Q: What does DD-PBE0 on HSE06 geometries give for Pd on Ti's site in tetragonal SrTiO3 (I4/mcm) (charge -1, spin 1/2, about C1 symmetry, nucleus: Sr with 12 O at 2.56 to 2.90 Å, 3.39 Å from the atom with the most spin) (remark: some of the distortion may be the host's own; the sign means little, as η is near 1)?
A: The nuclear quadrupole coupling constant of ⁸⁷Sr is -12.6 MHz.